First-principles data

We ran DFT-r2SCAN on Ba2MgAu4Ga3 in No. 115 and found that its ΔHf is -0.6 eV/atom.
We ran DFT-r2SCAN on BaPt3Al2 in No. 191 and found that its ΔHf is -1.0 eV/atom.
When TaCo4Ga3 in No. 139 is calculated with DFT-r2SCAN, the ΔHf is -0.3 eV/atom.
We ran DFT-r2SCAN on FeIr8 in No. 139 and found that its ΔHf is 0.0 eV/atom.
We ran DFT-r2SCAN on BaBiO(AsO4) in No. 12 and found that its ΔHf is -2.0 eV/atom.
We ran r2SCAN+rVV10 on LiAuBr4 in P21/c and found that its ΔHf is -0.7 eV/atom.
We ran DFT-r2SCAN on Mg3Pd2Ga4 in No. 12 and found that its ΔHf is -0.4 eV/atom.
When Cu5P in No. 65 is calculated with DFT-r2SCAN, the ΔHf is 0.0 eV/atom.
When Ca3Hf3MoN8 in No. 166 is calculated with DFT-r2SCAN, the ΔHf is -1.5 eV/atom.
When TaFeP2 in No. 62 is calculated with DFT-r2SCAN, the ΔHf is -0.6 eV/atom.
We ran DFT-r2SCAN on SrRh6SiBi3 in P-6m2 and found that its ΔHf is -0.4 eV/atom.
When Ni9Rh2Cu in P4/mmm is calculated with DFT-r2SCAN, the ΔHf is 0.0 eV/atom.